First-principles data

rev-vdW-DF2//r2SCAN+rVV10 gives the reaction 1/2 Cl2(g) → Cl(surface) on clean p(2×2)-reconstructed Si(100) surface with asymmetric (buckled) dimers after uptake of 1.7 Cl atoms/nm² (simulation cell with a 1.18 nm² cross-section parallel to the surface) (remark: r2SCAN+rVV10 missed its lab check on metals) a ΔE$_r$ averaged over coverage from 0 to this value of -2.60 eV.